IrMoO₅ [Amm2, orthorhombic], under biaxial strain of +2.4% in the (001) plane
functional: r²SCAN
remark: doubtful
energy relative to the unstrained cell: 24.62 meV/atom

Hg3S2Se [I-4m2]
functional: PET-OMat-S (machine-learned potential)
bulk modulus: 46 GPa

Sn2OF2 [C2/m], -0.5% biaxial strain in the (001) plane
functional: LDA
mean electron effective mass: 0.76 m_e

wurtzite magnesium telluride, +2% biaxial strain parallel to (0001), zero out-of-plane strain
functional: PBE
remark: without LO-TO splitting
highest zone-center phonon frequency: 242 cm-1